WC predicts that SrCuGe (space group P-6m2) has a mean density of states in a window of roughly ±0.2 eV centred on E$_F$ of 0.601 states/eV per atom and a ⟨v$_F$⟩ of 4.869 10⁵ m/s.
WC predicts that Zr$_2$Se (space group P4/nmm) has a mean density of states in a window of roughly ±0.2 eV centred on E$_F$ of 0.689 states/eV per atom.
DFT-LDA gives silver hydride (space group P6$_3$/mmc) a mean density of states in a window of roughly ±0.2 eV centred on E$_F$ of 0.148 states/eV per atom.
DFT (PBEsol) gives SrMg$_6$In$_2$ (space group P4/mmm) a mean density of states in a window of roughly ±0.2 eV centred on E$_F$ of 0.410 states/eV per atom.
mTASK gives B$_4$N$_2$AsP (space group Pm) (pressure: 3 GPa) a mean density of states in a window of roughly ±0.2 eV centred on E$_F$ of 0.012 states/eV per atom.
SCAN gives MgSc$_2$Zr (space group P4/mmm) a mean density of states in a window of roughly ±0.2 eV centred on E$_F$ of 1.047 states/eV per atom and a ⟨v$_F$⟩ of 2.404 10⁵ m/s.
TPSS predicts that TaNbNi2 (space group P4/mmm) has a mean density of states in a window of roughly ±0.2 eV centred on E$_F$ of 0.912 states/eV per atom.
hybrid DFT (HSE06) gives WNiCuAl (space group F-43m) a mean density of states in a window of roughly ±0.2 eV centred on E$_F$ of 0.623 states/eV per atom and a ⟨v$_F$⟩ of 4.643 10⁵ m/s.
DFT-LDA predicts that CaRhCoP$_2$ (space group I-4m2) (+4.5% [110]/[001] shear strain) has a mean density of states in a window of roughly ±0.2 eV centred on E$_F$ of 0.752 states/eV per atom, a spin polarisation near the Fermi level of 2.95 % and a maximum spin magnetic moment on a single atom of 0.463 μB.
HISS predicts that NbTa$_2$C$_2$ (space group R-3m) (in the NbV$_2$C$_2$ lattice) has a mean density of states in a window of roughly ±0.2 eV centred on E$_F$ of 0.174 states/eV per atom.
HSEsol gives Nb$_7$W (space group I4/mmm) a mean density of states in a window of roughly ±0.2 eV centred on E$_F$ of 1.003 states/eV per atom.
rSCAN predicts that Sr$_2$Sc (space group I4/mmm) (remark: doubtful) has a mean density of states in a window of roughly ±0.2 eV centred on E$_F$ of 1.594 states/eV per atom.
DFT (r2SCAN) predicts that BaCuAlSi2 (space group I-4m2) (+1.6% uniaxial strain along [001], other dimensions held) has a mean density of states in a window of roughly ±0.2 eV centred on E$_F$ of 0.216 states/eV per atom, a strain energy per atom of 2.023 meV atom⁻¹ and an applied uniaxial stress (σ > 0 for tension) of 1.906 GPa.
r2SCAN+SOC gives HfZrCSe (space group P63mc) (on the lattice of HfZrCS) a mean density of states in a window of roughly ±0.2 eV centred on E$_F$ of 0.166 states/eV per atom.
r2SCAN+SOC predicts that AuPd$_3$In$_2$ (space group Amm2) has a mean density of states in a window of roughly ±0.2 eV centred on E$_F$ of 0.303 states/eV per atom.
hybrid DFT (HSE06) predicts that WRuCoNi (space group Pmmm) (+1% (001) biaxial strain) has a mean density of states in a window of roughly ±0.2 eV centred on E$_F$ of 0.441 states/eV per atom, a spin polarisation near the Fermi level of 24.66 % and a maximum spin magnetic moment on a single atom of 1.985 μB.
hybrid DFT (HSE06) predicts that Sr$_2$Ag (space group Pnnm) (pressure: 2 GPa) (remark: doubtful: the k-mesh, or the interpolation on it, may be too coarse) has a mean density of states in a window of roughly ±0.2 eV centred on E$_F$ of 0.641 states/eV per atom.
WC gives WIr$_2$ (space group Cmcm) a mean density of states in a window of roughly ±0.2 eV centred on E$_F$ of 0.572 states/eV per atom.
DFT-LDA gives Ag4LaY (space group F-43m) a mean density of states in a window of roughly ±0.2 eV centred on E$_F$ of 1.043 states/eV per atom.
rSCAN predicts that TiAgAl$_6$ (space group P4/mmm) (in the TiCuAl$_6$ lattice) has a mean density of states in a window of roughly ±0.2 eV centred on E$_F$ of 0.524 states/eV per atom.
BLYP predicts that Ir$_2$CoNi (space group C2/m) (uniaxial strain ∥ [100]: +0.75%) has a mean density of states in a window of roughly ±0.2 eV centred on E$_F$ of 1.398 states/eV per atom, a ⟨v$_F$⟩ of 3.303 10⁵ m/s, a spin polarisation near the Fermi level of -13.82 % and a maximum spin magnetic moment on a single atom of 1.582 μB.
DFT-LDA gives Mg$_4$AuAl (space group I422) a mean density of states in a window of roughly ±0.2 eV centred on E$_F$ of 0.385 states/eV per atom.
r2SCAN+SOC gives ZrAgIn (space group P6$_3$/mmc) a mean density of states in a window of roughly ±0.2 eV centred on E$_F$ of 0.744 states/eV per atom.
DFT (r2SCAN) predicts that HfPtPd$_2$ (space group I4/mmm) has a mean density of states in a window of roughly ±0.2 eV centred on E$_F$ of 0.355 states/eV per atom, a ⟨v$_F$⟩ of 5.194 10⁵ m/s, an isotropically averaged Drude plasma energy of 4.413 eV, an in-plane Drude plasma frequency of 3.956 eV, a c-axis Drude plasma frequency of 5.209 eV and a direction-averaged ρλ of 16.27 10⁻¹⁶ Ω m².
LDA (VWN) predicts that monoclinic In₂Sb₂SeSTe₄ (space group P2/m) has a mean density of states in a window of roughly ±0.2 eV centred on E$_F$ of 0.376 states/eV per atom.
r2SCAN+SOC predicts that LaPtGe$_2$Al (space group I4mm) (in the LaPtGe$_2$Si lattice) has a mean density of states in a window of roughly ±0.2 eV centred on E$_F$ of 0.351 states/eV per atom.
mBEEF gives BaPdGaSi2 (space group I4mm) a mean density of states in a window of roughly ±0.2 eV centred on E$_F$ of 0.308 states/eV per atom.
DFT (PBEsol) gives Cd3Pt4Hg (space group I4/mmm) a mean density of states in a window of roughly ±0.2 eV centred on E$_F$ of 0.261 states/eV per atom, a VRH shear modulus G of 52.30 GPa, an E$_{VRH}$ of 142.4 GPa, a stiffness matrix element C11 of 218.8 GPa, a stiffness matrix element C12 of 137.3 GPa and a stiffness matrix element C13 of 153.9 GPa.
HISS gives MgNb$_2$Ir$_3$ (space group P4/mmm) a mean density of states in a window of roughly ±0.2 eV centred on E$_F$ of 0.518 states/eV per atom.
DFT (PBEsol) predicts that EuMn2Bi2 (space group P-3m1) (remark: not the ground state) has a mean density of states in a window of roughly ±0.2 eV centred on E$_F$ of 1.532 states/eV per atom, a spin polarisation near the Fermi level of -24.76 %, a VRH shear modulus G of 9.69 GPa, an E$_{VRH}$ of 26.75 GPa, a stiffness matrix element C11 of 49.88 GPa and a stiffness matrix element C12 of 28.27 GPa.
WC predicts that BaSc$_2$Ag$_3$ (space group P4/mmm) (in the BaY$_2$Ag$_3$ lattice) has a mean density of states in a window of roughly ±0.2 eV centred on E$_F$ of 0.928 states/eV per atom.
HSE12s gives Zr2Ti2SnSb (space group I4mm) (on the lattice of Zr2Ti2BiSb) a mean density of states in a window of roughly ±0.2 eV centred on E$_F$ of 0.648 states/eV per atom.